Calculated properties

Task: estimate the DFT-r2SCAN result for Au₄CuPd₂ (space group C2/m).
Answer: bulk modulus 164 GPa

Task: estimate the DFT-r2SCAN result for AgIn₂Sc (space group P4/mmm).
Answer: bulk modulus 77 GPa

Q: What does r²SCAN+rVV10 give for C₃₂H₃₀Cu₂N₆O₆ (space group P-1)?
A: The bulk modulus is 14 GPa.

Q: What does DFT-r2SCAN give for InNbSSe (space group P3m1)?
A: The bulk modulus is 50 GPa.